[HSE06 hybrid DFT] near-interface O vacancy with 2 N substituted for 2 O beside it, for amorphous HfO2 on amorphous In2O3, a-HfO2 side of interface 1, d = 2.0 Å (remark: one site in one model; one charge is only metastable; the defect moves or rebonds away from this site; a nearby site is lower; a lower state of another sort isn't counted; includes a wider rearrangement of the stack; an unsure charge correction; this method missed its lab check): +6/+5 CTL referenced to the VBM of amorphous In2O3 = 2.49 eV